Computed values

| formula | symmetry | system | theory | result |
|---|---|---|---|---|
| VSnPt2Se8 | P2/m | Pb substituting for Sn, 1 in 4 | r²SCAN+rVV10 | a-axis length 6.574 angstrom; unit-cell parameter b 3.713 angstrom; c-axis length 10.83 angstrom; mean distance between the dopant and its 6 nearest neighbours 2.874 angstrom; atomic volume change ΔΩ/Ω$_{0}$ 0.606 % |
| lanthanum chromium oxide (La$_{2}$CrO$_{6}$) | C2/c, no. 15 | point defect $\mathrm{S_{O}}$ (site 3 of 3), 1 out of 24 | hybrid DFT (HSE06) | a-axis length 14.68 angstrom; unit-cell parameter b 4.415 angstrom; c-axis length 8.746 angstrom; mean distance between the dopant and its 5 nearest neighbours 2.810 angstrom; atomic volume change ΔΩ/Ω$_{0}$ 4.861 % |
| CdGaNO | Pca2$_{1}$, no. 29 | - | DFT (r2SCAN) | a-axis length 5.803 angstrom; unit-cell parameter b 6.920 angstrom; c-axis length 5.347 angstrom |
| stannite Cu$_{2}$HgSnS$_{4}$ | - | point defect $\mathrm{As_{Sn}}$, 1 out of 4 | DFT (r2SCAN) | a-axis length 5.579 angstrom; c-axis length 10.89 angstrom; mean distance between the dopant and its 4 nearest neighbours 2.399 angstrom; atomic volume change ΔΩ/Ω$_{0}$ -0.693 % |